Computed values

BH* dissociation into B* and H* on F-covered Rh(111) (13.9 F atoms nm⁻²), surface cell area 1.01 nm² | rev-vdW-DF2 (remark: this method missed its lab check on clean surfaces' barriers; an adsorbed state may be short-lived; only an estimate, as no saddle converged) | activation barrier from the adsorbed reactant: 1.98 eV
the reaction CH3NH2* → CH2NH2* + H* on Si-terminated tetragonal WSi2(112) | r²SCAN+rVV10//rev-vdW-DF2 (remark: the same calculation in rev-vdW-DF2 missed its lab check) | activation barrier from the adsorbed reactant: 1.84 eV | energy of the transition state relative to the gas-phase reactant: 0.39 eV
*CF3C(O)CC(O)CF2O → *CF2C(O)CC(CF3)O + *O over Cu(111) | r²SCAN+rVV10//rev-vdW-DF2 (remark: the same calculation in rev-vdW-DF2 missed its lab check) | activation barrier from the adsorbed reactant: 1.59 eV
the reaction cyclo[C(C(C)(CH3))CHCHC(CH2)CHCH]* → cyclo[C(C(C)(CH3))CHCHC(CH)CHCH]* + H* on Ru(10-11) | RPBE//rev-vdW-DF2 | activation barrier from the adsorbed reactant: 0.58 eV
the reaction cyclo[C(CH2CH3)(SiCl2)CHCHCHCH]* → (EtCp)* + SiCl2* on Ni/Si-terminated NiSi(111) | rev-vdW-DF2 (remark: this method missed its lab check; a lower path, on which other bonds change too, may exist; a much lower path may exist) | activation barrier from the adsorbed reactant: 1.65 eV
SiI3CH3(ads) → SiI2CH3(ads) + I(ads) on Si-terminated PtSi(011) (axes b < a < c) | RPBE//rev-vdW-DF2 (remark: the reactant is unbound in this method, so this means little) | activation barrier from the adsorbed reactant: 0.30 eV
the reaction NH2N* → NH2* + N* on W(110) | r²SCAN+rVV10//rev-vdW-DF2 (remark: the same calculation in rev-vdW-DF2 missed its lab check) | activation barrier from the adsorbed reactant: 0.47 eV
reaction Al(CH3)(Cp)* → Al(Cp)* + CH3* on Al-terminated Al3Ta(110) | rev-vdW-DF2 (remark: this method missed its lab check) | activation barrier from the adsorbed reactant: 0.47 eV
the reaction CH3C(CH2)CH3* → CH3C(CH2)CH2* + H* on N-terminated ε-TaN(10-11) | RPBE//rev-vdW-DF2 | activation barrier from the adsorbed reactant: 0.56 eV | energy of the transition state relative to the gas-phase reactant: -0.01 eV
dissociation of Al(CH3CH(CH2)CH3)2I* into Al(CH3CH(CH2)CH3)2* and I* on Al/Sc-terminated Al3Sc(111) | RPBE//rev-vdW-DF2 (remark: an adsorbate has partly split) | activation barrier from the adsorbed reactant: 0.04 eV
decomposition step of surface-bound cyclic CH2CH2CH2CH2CH to cyclic CH2CH2CH2CHCH plus adsorbed H on Mo(111) | optB88-vdW//rev-vdW-DF2 (remark: the same calculation in rev-vdW-DF2 missed its lab check) | activation barrier from the adsorbed reactant: 0.32 eV
CH3CH2C(a) → CH3CHC(a) + H(a) on the Si-terminated (112) face of the tetragonal polymorph of MoSi2 | RPBE//rev-vdW-DF2 | activation barrier from the adsorbed reactant: 1.23 eV
SiH3SiH* → SiH3* + SiH* on Co/Si-terminated CoSi(100) | r²SCAN+rVV10//rev-vdW-DF2 (remark: the same calculation in rev-vdW-DF2 missed its lab check; the slab's lower magnetic state isn't used) | activation barrier from the adsorbed reactant: 0.35 eV
reaction Mo((CH3)3CN)2(N(CH3)2)(NH)* → Mo((CH3)3CN)2(NH)* + N(CH3)2* on Mo/N-terminated β-Mo2N(001) | rev-vdW-DF2 (remark: this method missed its lab check; the program warned about an electronic state) | activation barrier from the adsorbed reactant: 0.87 eV
cyclo[C(CCH2)CHCHCHCH]* → cyclo[C(CCH)CHCHCHCH]* + H* on Al/Ir-terminated IrAl(110) | optB88-vdW//rev-vdW-DF2 (remark: the same calculation in rev-vdW-DF2 missed its lab check) | activation barrier from the adsorbed reactant: 0.73 eV | energy of the transition state relative to the gas-phase reactant: -2.00 eV
CHCHCHCHCCCHCH dissociation into CHCHCCCHCH and C2H2 on the Si-terminated (011) surface of IrSi (lattice axes b < a < c) | rev-vdW-DF2 (remark: this method missed its lab check) | activation barrier from the adsorbed reactant: 1.29 eV